We ran DD-RSH-CAM on a fluorine substitutional on selenium in Ag2CdSiTe2Se2 [C2] and found that its donor level (+/0) above E_v is 1.58 eV and its donor level (+/0) below E_c is 0.01 eV.